Computed values

Crystal, Symmetry, System, Functional, Remark, Result
reaction CH3CH(CH3)NC(CH3)NC(CH3)CH3* → CH3CH(CH3)NC(CH3)N* + CH3CCH3* on Al/Cu-terminated θ-CuAl2(101), -, -, optB88-vdW//rev-vdW-DF2, the same calculation in rev-vdW-DF2 missed its lab check, "intrinsic activation energy of the surface step, from the adsorbed reactant 0.87 eV; TS energy vs. gas-phase reactant -1.50 eV"
"Si(100)-(2×1), with one H on each dimer atom", -, "etch step F2(g) → F (on the site's neighbour Si) + F (on the site's neighbour Si), with the surface's Si-Si and Si-Si parted (the first reaction of F2 near the C-Si back bond of (*Si)2(*SiH)CH; C in place of the reacting Si atom), 1.18 nm² cell", r²SCAN+rVV10, -, vibrational zero-point correction to the product energy with respect to the infinitely separated reactants 0.05 eV
dititanium nitride, P42/mnm, "interstitial Cl diffusion, Cl on the N site with that N atom displaced, slowest direction, in the (001) plane", RPBE + harmonic transition-state theory on rescaled r²SCAN geometries and vibrations, "not checked against measurements; the lowest interstitial has a host atom off its site, which may take a high barrier to reach; in the undisturbed crystal it would dissolve less, bind to vacancies more strongly and perhaps move faster; one saddle of the network is mostly a move of host atoms, with an assumed prefactor; reaching this path from the most stable site may cost more", log₁₀[D(100 °C)/(m² s⁻¹)] -40.6; log₁₀[D(400 °C)/(m² s⁻¹)] -25.7; log₁₀[D(800 °C)/(m² s⁻¹)] -18.7; activation energy for diffusion from the Arrhenius slope at 400 °C 2.49 eV; log10 of the diffusion pre-exponential factor D0 (m²/s) at 400 °C -7.0
one C atom replacing Si in the vicinity of the SiO2/4H-SiC(1-100) interface, -, "interface 2, site 1.3 Å inside 4H-SiC, with 3 C and 1 O nearest neighbours bonded", r2SCAN, one site in one model; one charge is only metastable; the same calculation in HSE06 missed its lab check, defect level (+1/0) above EV of 4H-SiC -0.49 eV; defect level (0/-1) above EV of 4H-SiC 3.37 eV; defect level (0/-2) above EV of 4H-SiC 3.23 eV; defect level (-1/-2) above EV of 4H-SiC 3.08 eV
the aqueous cleavage of the W-O bond of WO2(OH)-OWO2OH (a cluster model of WO3) by HF, -, "no further explicit waters, etchant at 1 mol/L, a path on which the metal first binds the new group", ωB97M-V/SMD//B3LYP-D4, "this method missed its lab check; the change with temperature is unreliable; the metal has fewer neighbors than in many solids, so may react far more easily than its film; the metal may hold too few waters; ωB97M-V's barriers on metals are below measured ones; forms with a further bridge, which can be much lower, were left out", largest free energy barrier at 80 °C measured from the reactants or any preceding minimum 43.4 kJ/mol; log10(k_Eyring/s⁻¹) per bond at 80 °C with 1 mol/L etchant 6.5
interstitial B near the interface of HfO2/SiO2 on Si(001) (model 2), -, "0.0 Å into the amorphous SiO2 from interface 3, the second interface of SiO2 with HfO2, bonded to 2 O at charge +3, bonded to 2 Hf + 1 O at charge -1", HISS, one site in one model; a metastable level in HSE06; includes a wider rearrangement of the stack; not converged with the cell's size; its depth differs with its charge; the same calculation in HSE06 missed its lab check, +3/+2 CTL with respect to the VBM of Si 0.08 eV
"hydroxylated α-cristobalite SiO2(101) (single silanols, 4.9 OH/nm²)", -, "Si atom (in C5H14OSbSiTe; bonded to 3 C and Te) of the adsorbed product of the step O-Sb(OEt)2* + Te(SiMe3)2 → O-Sb(OEt)(Te(SiMe3))* + SiMe3(OEt) (earlier: Sb(OEt)3 binds at O-H and loses OEt as EtOH), at a coverage of 0.61/nm²", r²SCAN+rVV10, the product may have lower forms, shortest Si–C bond length 1.86 Å; distance from Si to its farthest bonded C neighbor 1.87 Å; bonded Si–Te distance 2.54 Å; perpendicular height above the outermost heavy atom of the adsorbate-free substrate 2.8 Å
beryllium-doped 4H-SiC (P6_3mc) containing 1.3×10²¹ cm⁻³ of substitutional Be_Si (2.78% of that sublattice), -, "periodic array of neutral dopants, hexagonal site next to 4 C, undoped r2SCAN lattice, site symmetry 3m", r2SCAN, "not checked against measurements; another form is close in energy, and other methods may prefer it", mean Δa/a0 (free cell) -0.041 %; lattice strain Δc/c₀ at zero stress 0.110 %; linear strain transverse to c on releasing the cell constraint -0.117 %; linear lattice strain per unit dopant concentration -0.30 Å^3; calculated strain-only band gap change ΔEg on doping -0.012 eV